Q: What does rev-vdW-DF2 with HSE06 band edges give for interstitial Zn in rhombohedral Bi2Se3 (space group R-3m) (with the pure elements as reservoirs) (remark: a lower state may be missing; not checked against measurements)?
A: The formation energy with Fermi level in mid gap is -0.49 eV and the most stable charge with Fermi level in mid gap is 2 e.